Simulation summary

Crystal, System, Functional, Remark, Result
bare W(110), "reaction Si(nPr)(OMe)3 → C6H15O3Si* + H* (by C-H scission; Si(nPr)(OMe)3 = trimethoxy(propyl)silane), 1.13 nm² cell, gas at 10 Pa", transition-state theory on optB88-vdW//r²SCAN+rVV10, r2SCAN+rVV10 missed its lab check on sticking probabilities; the adsorbed molecule has a nearly broken bond; with estimated vibrations, "activation energy of the reaction from the adsorbed state, from the local Arrhenius slope at 250 °C 0.51 eV; common logarithm of the forward reaction rate coefficient (per second, from the adsorbed state) at 250 °C 8.7"
"TiN(111), with a full layer of NH in the places of the next N", "reaction N-H* + MoO2Cl2 → N-MoOCl2(OH)*, 0.93 nm² cell, gas at 10 Pa", transition-state theory on optB88-vdW//r²SCAN+rVV10, r2SCAN+rVV10 missed its lab check on sticking probabilities; crowded by its periodic images; the adsorbed molecule is an ion, "activation energy of the reaction from the adsorbed state, from the local Arrhenius slope at 250 °C 0.79 eV; common logarithm of the forward reaction rate coefficient (per second, from the adsorbed state) at 250 °C 4.4; log10 of the forward rate per site in s⁻¹ at 250 °C, ignoring the reverse reaction 1.9"